Simulation summary

Compound & Symmetry & Case & Method & Remark & Result & measured \\
\hline
Co4YSi2 & P42/mnm, no. 136 & (301) surface & r2SCAN & - & surface formation energy 1.95 J/m² & - \\
BaLa2Ga2As4 & R-3m & - & r2SCAN & - & volume per atom 28.3 Å^3/atom & - \\
VRuO5 & P-1, no. 2 & - & r2SCAN+rVV10 & - & calculated density 5.36 g/cm^3; E_hull (compound itself excluded from the hull) 24 meV/atom; cohesive energy 5.46 eV per atom & - \\
ScNiSb & F-43m & (110) surface, no spin & r2SCAN & - & surface formation energy 0.42 J/m² & - \\
Lu2O3 & R-3c, no. 167 & - & r2SCAN & - & calculated density 9.72 g/cm^3; cohesive energy 7.25 eV per atom & Lu2O3 (phase not stated): density 9.42 g/cm³ (cubic) \\
Cd4Hg3Te6I2 & Cm, no. 8 & - & r2SCAN+rVV10 & - & volume per atom 35.6 Å^3/atom & - \\
CoZn3Te5 & P21, no. 4 & - & r2SCAN+rVV10 & the magnetic order is undecided & maximum on-site magnetic moment 2.29 μ_B; saturation magnetization 0.05 T; magnitude of the spin polarisation of the Fermi-level density of states 74 %; min(E_non-FM) − EFM 0.0 meV per magnetic atom & - \\
ScMo3Mn2Ru6Ga4 & R-3m & - & r2SCAN & - & calculated density 9.62 g/cm^3; E_hull (compound itself excluded from the hull) 62 meV/atom; cohesive energy 5.07 eV per atom; density of states at the Fermi level 0.29 per eV per atom & - \\
Sc3LiRb2S6 & R3m, no. 160 & - & r2SCAN+rVV10 & - & formation energy per atom -2.00 eV per atom & - \\
VSb3S6 & C2/m & - & r2SCAN+rVV10 & - & calculated density 4.41 g/cm^3; E_hull (compound itself excluded from the hull) 16 meV/atom; cohesive energy 3.72 eV per atom & - \\
AgCu2Mg & P3m1, no. 156 & - & r2SCAN & - & volume per atom 15.1 Å^3/atom & - \\
Zr6O2N & Pnnm, no. 58 & - & r2SCAN & - & volume per atom 16.0 Å^3/atom & - \\
Zn5Ta3Ba & P-6m2, no. 187 & - & r2SCAN & - & calculated density 9.19 g/cm^3; E_hull (compound itself excluded from the hull) 44 meV/atom; cohesive energy 3.83 eV per atom; density of states at the Fermi level 0.54 per eV per atom & - \\
CaCO3·5H2O & Cc & - & HSE06 & - & calculated band gap 6.66 eV & - \\
GaBiO3 & Pc, no. 7 & - & HSE06 & with a line 80% as strong at 433 cm⁻¹ & HSE06 frequency of the strongest IR mode 288 1/cm & - \\
V2Ta4Sr5Ba2O21 & R32, no. 155 & - & r2SCAN & - & calculated density 7.00 g/cm^3; E_hull (compound itself excluded from the hull) 35 meV/atom; cohesive energy 6.57 eV per atom; density of states at the Fermi level 0.07 per eV per atom & - \\